Computed values

thermal ALD of CoSi2 on Si-terminated CoSi2(111) from Co(iPr-dad)2, then Si2Cl6, then H2, doses: 10 Pa for 2 s then 100 Pa for 10 s then 100 Pa for 10 s, with 5 s purges, iPr-dad: 1,4-diisopropyl-1,4-diazabutadiene by a mean-field microkinetic model on r2SCAN+rVV10//rev-vdW-DF2 (worse than guessing on published processes) (remark: this model missed its lab check; growth from the precursor alone may be false; the model has no sink for the precursor's carbon, so any that stays limits growth; some by-products' volatility is assumed; no growth of CoSi2, with solid Si3N4 favoured; that may be false, as this functional puts deposition too far uphill; not yet steady) -> net Co growth per cycle (400 °C) 0.00 atoms/nm², net Si growth per cycle (400 °C) 0.0095 atoms/nm²
thermal ALD of CoSi on Co/Si-terminated CoSi(100) from Co(acac)3, then SiH4, then H2, doses: 10 Pa for 2 s then 100 Pa for 10 s then 100 Pa for 10 s, with 5 s purges, acac: acetylacetonate by a mean-field microkinetic model on rev-vdW-DF2 (worse than guessing on published processes) (remark: this model missed its lab check; the model has no sink for the precursor's carbon, so any that stays limits growth; self-limited growth, off the film's composition, with solid SiC favoured) -> net Co growth per cycle (300 °C) 0.32 atoms/nm², net Si growth per cycle (300 °C) 0.63 atoms/nm²
thermal ALD of Co on Co(0001) from CoCl2, then O2, then H2, doses: 10 Pa for 2 s then 100 Pa for 10 s then 100 Pa for 10 s, with 5 s purges by a mean-field microkinetic model on RPBE//rev-vdW-DF2 (worse than guessing on published processes) (remark: this model missed its lab check; growth may be false or begin too cold, as the functionals may put it too far downhill; no growth of Co, with solid Co3O4 favoured; that may be false, as this functional puts deposition too far uphill) -> net Co growth per cycle (100 °C) 0.00 atoms/nm²